Simulation summary

| Crystal | Symmetry | System | Method | Remark | Result |
|---|---|---|---|---|---|
| m-Hf0.5Zr0.5O2 (001) slab in vacuum (P21/c, 6 cation layers) | - | alternate Hf and Zr planes, 2×1 cell, no passivation, 1 Mg for Hf and 1 V_O per 53 Å² of cell area, dopants in the innermost layers | r²SCAN+rVV10 | not checked against measurements | mean doping-induced bond-vector change in cation layer 1 from the face with the higher pre-doping vacuum level 0.25 angstrom; mean doping-induced bond-vector change in cation layer 2 from the face with the higher pre-doping vacuum level 0.32 angstrom; mean doping-induced bond-vector change in cation layer 3 from the face with the higher pre-doping vacuum level 0.49 angstrom; mean doping-induced bond-vector change in cation layer 4 from the face with the higher pre-doping vacuum level 0.24 angstrom; mean doping-induced bond-vector change in cation layer 5 from the face with the higher pre-doping vacuum level 0.09 angstrom; mean doping-induced bond-vector change in cation layer 6 from the face with the higher pre-doping vacuum level 0.05 angstrom |
| polar orthorhombic (Pca2_1) HfO2, Sr on 3.12% of cation sites, compensating O vacancies on 1.56% of O sites, uncompensated O vacancies on 3.12% of O sites | - | all stresses relaxed to zero, one SQS model Hf31SrO61, homogeneous (not domain-wall) switching with polar and spacer layers swapped | r²SCAN+rVV10 | - | average volume per cation in the transition-state structure 33.28 Å3; calculated E_gap (at the transition state) 1.58 eV |
| antiferrodistortive strontium titanate | - | Mn_Ti center, charge 0, spin 3/2, about C1 symmetry, nucleus: O with 1 Mn at 1.94 Å, 1 Ti at 1.94 Å and 3 Sr at 2.67 to 2.78 Å, 1.94 Å from the atom with the most spin | HSE06 hybrid DFT | some of the distortion may be the host's own; its structure isn't quite that of the measured centre | principal component of A(¹⁷O) with the smallest absolute value -1.46 MHz; ¹⁷O principal hyperfine coupling constant (middle by magnitude) -1.63 MHz; oxygen-17 hyperfine interaction tensor eigenvalue farthest from zero 5.29 MHz; core spin-polarisation contribution to A_iso(¹⁷O) -0.05 MHz |
| H2* → 2 H* on Si-terminated NiSi2(111) at 13.0 Si nm⁻² precoverage | - | lateral cell area: 1.15 nm² | RPBE//rev-vdW-DF2 | the surface itself rearranges | forward barrier Ea,fwd, referenced to the adsorbed reactant 0.75 eV; reverse barrier referenced to the products adsorbed separately 1.30 eV; TS energy vs. gas-phase reactant 0.77 eV |
| Al(111) (clean) | - | band of the Mo-Cl stretch of Cl bonded to Mo (mixed with the Al-Cl stretch of Cl bonded to Al and Mo; one mode per cell) at the reacting site after the step MoO2Cl2 → MoO2Cl* + Cl*, A_cell = 1.1 nm² | r²SCAN+rVV10 | the product may have lower forms | mean bond distance of the stretching bonds 2.298 angstrom; k∥ (Cartesian, interatomic, along the bond) 12.2 eV/Å²; fraction of the band's vibrational character from the assigned motion 67 % |
| Y2O3(111) (bixbyite, clean surface) | - | O atom (in C5HF6O2; bonded to C, and to Y of the surface) of reacted hexafluoroacetylacetone (enol) (split into C5HF6O2 (on Y) and H (on O)), adsorbate coverage of 0.52 per nm² | r²SCAN ΔSCF on r²SCAN+rVV10 geometries | its lab check passed, but had no case like this; other products may be lower; less sure, as electrons probably drifted into a level that the hole pulls down | EB(O 1s) (adsorbate-free surface E_vac = 0, calibrated to one experimental line) 537.38 eV; ΔEB(O 1s) relative to the substrate line 3.57 eV; ΔBE_final(O 1s) vs. substrate peak 0.66 eV |
| InGaZnO4 (amorphous, quench rate = 3 K/ps) | - | O atom (bonded to 1 In, 1 Ga and 1 Zn; 2.93 Å from the defect) at an O vacancy holding one H (charge -1; as H on metal; the missing O was bonded to 2 In and 1 Zn; nearest metals In at 1.8 Å, In at 1.9 Å, Zn at 2.2 Å, Ga at 3.3 Å and Zn at 3.5 Å) | LAK on r²SCAN geometries | such values missed their lab check; a learned potential made the glass; it may ionize in a larger cell; metals trap two of the electrons, and in HSE06 such forms are almost never as stable as charge +1 | C_Q(¹⁷O) 5.21 MHz |
| an isolated pair of neutral Hf and Hg atoms | - | lowest electronic state found, head-on collision, by centre-of-mass energy | scalar-relativistic r²SCAN | not checked against measurements; lacks spin-orbit coupling, which matters here | internuclear separation at closest approach for E = 1 eV 2.295 angstrom; internuclear separation at closest approach for E = 3 eV 2.102 angstrom; internuclear separation at closest approach for E = 10 eV 1.825 angstrom; internuclear separation at closest approach for E = 30 eV 1.549 angstrom; internuclear separation at closest approach for E = 100 eV 1.255 angstrom; internuclear separation at closest approach for E = 300 eV 1.010 angstrom |
| aqueous Ge–Si oxidation reaction between H2SO5 and the GeH(OH)2–SiH3 molecular cluster model of SiGe | - | 3 additional explicit water molecules, 1 M preassociated etchant, stepwise oxidation | LC-ωPBE-D3(BJ)/SMD//B3LYP-D4 | this method missed its lab check | free energy of the product complex with respect to the isolated reactants at 25 °C -453.9 kJ mol⁻¹ |
| monoclinic (P21/c) Hf0.75Zr0.25O2 with Ca on 6.25% of the cation sites and compensating vacancies on 3.12% of the O sites | - | stress-free, one quasi-random Hf23Zr7Ca2O62 cell | r²SCAN+rVV10 | - | one third of the trace of the static dielectric tensor at fixed strain 17.4; smallest principal component of the clamped static dielectric tensor 14.6; middle eigenvalue of the static dielectric tensor at fixed strain 18.3; largest principal static dielectric constant at fixed strain 19.3 |
| ditantalum silicide | I4/mcm | free-standing [001] NW (diameter 0.64 nm), 10 atoms/cell, cell formula Ta6Si4, 300 K, I ∥ wire axis | r2SCAN meta-GGA | not checked against measurements; magnetic here, unlike the bulk, perhaps spuriously; functionals differ widely on its moments; gapped, so only thermal carriers conduct and the value is very unsure | ballistic conductance 0.0025 G₀; ballistic conductance per unit cross-sectional area 0.0006 ×10¹⁵ S/m²; bulk-normalized ballistic conductance per area 0.0012; conductivity relative to bulk at the same constant relaxation time 0.0004 |
| vanadium nitride | P-6m2 | Si_V center, Δμi ≤ 0 and vacancy E_f ≥ 0 as the only bounds on the rich limits, no limits from other compounds | r2SCAN meta-GGA | not checked against measurements | solution energy of Si under V-rich conditions, relative to bulk Si 4.03 eV; solution energy of Si under N-rich conditions, relative to bulk Si 1.32 eV |
| BAs | F-43m | in shear on (001) along [110], other stresses relaxed | r2SCAN meta-GGA | - | stored elastic energy under 28% shear deformation 436.1 meV atom⁻¹ |
| O vacancy close to the In0.5Ga0.5As(110)/Al2O3 interface | - | 0.3 Å into the amorphous Al2O3 from interface 1, the upper (110) face of In0.5Ga0.5As against Al2O3, at a site bonded to 2 Al + 1 Ga | HSE06 hybrid DFT | one site in one model | total spin moment in charge state 0 0.00 μB; minimum Al-Ga distance across the vacancy (q = 0) 2.58 angstrom |
| amorphous 1:2:1 indium-gallium-zinc oxide | - | O atom (bonded to 2 In and 2 Zn; 2.67 Å from the defect) at interstitial H (charge -1; as a hydroxyl; nearest metals Ga at 2.5 Å, Ga at 2.5 Å, Ga at 2.8 Å, In at 2.8 Å and In at 3.0 Å) | LAK on r²SCAN geometries | such values missed their lab check; a learned potential made the glass; it may ionize in a larger cell; metals trap two of the electrons, and in HSE06 such forms are almost never as stable as charge +1; includes a lasting rearrangement of the glass | C_Q(¹⁷O) 2.88 MHz |
| HfO2(001) (monoclinic, clean surface) | - | C atom (in C3H9Si; bonded to 3 H and Si; C-Si 1.86 Å; one of 2 alike) of reacted SiHMe3 (split into C3H9Si (on Hf and O) and H (on Hf)), adsorbate coverage of 0.95 per nm² | r²SCAN ΔSCF on r²SCAN+rVV10 geometries | its lab check passed, but had no case like this; the surface is metastable, as it has a lower form; other products may be lower | EB(C 1s) (adsorbate-free surface E_vac = 0, calibrated to one experimental line) 289.64 eV |
| Ga dangling bond (backed by three N) with added NH2 near the interface of Al2O3 on Al0.25Ga0.75N(0001) | - | 0.8 Å from the Al2O3/Ga-face Al0.25Ga0.75N(0001) interface (interface 1), on the Al0.25Ga0.75N side | HSE06 hybrid DFT | one site in one model; its depth differs with its charge | total spin moment in charge state +1 1 μB; largest atomic Hirshfeld spin population, on N, charge state +1 0.66 μB |
| gaseous TiCl4(thf)⁻ | - | doublet, anion of: tetrachloro(tetrahydrofuran)titanium | ωB97X-D3(BJ) | - | distance from the Ti centre to the nearest ligand Cl atom 2.313 angstrom; maximum Ti–Cl distance (central atom to ligand) 2.336 angstrom; titanium–oxygen distance 2.251 angstrom; narrowest Cl–Ti–Cl angle 95 degrees; maximum Cl–Ti–Cl valence angle 121 degrees; smallest ∠(Cl–Ti–O) 81 degrees |
| Bi3SbTe6 | R-3m | N on Te's site, an ordered alloy, on the 6c site with 3 Bi neighbours at a mean 3.07 Å | HSE06 + a hydrogenic model with r²SCAN's band mass | a lower state may be missing; spin-orbit coupling matters here, and is left out; this method missed its lab check | charge-state transition level (0/1-) referenced to the VBM 0.00 eV; charge-state transition level (0/1-) under the CBM 0.72 eV |
| amorphous gallium zinc oxide with an atomic Ga:Zn ratio of 1:1 | - | Zn atom (bonded to 4 O; 3.69 Å from the defect) at an O vacancy (charge 0; the missing O was bonded to 2 Ga and 1 Zn; nearest metals Ga at 1.2 Å, Ga at 1.7 Å, Zn at 2.7 Å, Ga at 3.1 Å and Zn at 3.3 Å) | HSE06 on r²SCAN geometries | such values missed their lab check; a learned potential made the glass | ⁶⁷Zn NMR quadrupolar coupling parameter C_Q 27.1 MHz |
| zircon-type ZrSiO4 | - | Y_Zr-P_Si associate, charge state 0, C_2v symmetry | r2SCAN meta-GGA | - | mean separation of the defect's phosphorus atom from 4 neighbouring oxygen atoms 1.536 angstrom; total spin moment m_spin 0 μB |
| Mo | Im-3m | cleavage through a sheet of Pb on Mo sites in the (100) plane, 2.52 Pb per nm² or 1 per 4 primitive cells of the plane, neutral cell, cut between atomic planes 1.58 Å apart | RPBE on rescaled r²SCAN geometries | the same calculation in r2SCAN missed its lab check; may be of another magnetic state | change in relaxed cleavage energy per lead atom (energy of segregation from the crystal to the cleaved surface, negative means embrittlement) -4.19 eV; relative change in relaxed cleavage energy compared with the pristine crystal -27.9 % |
| the gas-phase protolysis RhCl(PF3)2 + (CH3)3CNH2 → Rh((CH3)3CNH)(PF3)2 + HCl | - | - | collision-limit rate theory on PW6B95-D3(BJ)//ωB97X-D3(BJ) | the same calculation in ωB97M-V missed its lab check on rates; no saddle was found, and the real rate may be far lower; the pair may be trapped as a complex | upper bound on log10(k∞/cm³ molecule⁻¹ s⁻¹) at 100 °C -20.8; upper bound on log10(k∞/cm³ molecule⁻¹ s⁻¹) at 200 °C -18.8; upper bound on log10(k∞/cm³ molecule⁻¹ s⁻¹) at 300 °C -17.5; upper bound on log10(k∞/cm³ molecule⁻¹ s⁻¹) at 400 °C -16.5 |
| thermal atomic layer deposition of Rh on Rh(111) using [RhCl(PF3)2]2, HI and H2, pulsed in that order | - | doses: 10 Pa for 2 s then 100 Pa for 10 s then 100 Pa for 10 s, with 5 s purges | a mean-field microkinetic model on optB88-vdW//rev-vdW-DF2 (worse than guessing on published processes) | this model missed its lab check | upper temperature limit of the ALD window (scanned from 50 to 400 °C) 275 °C |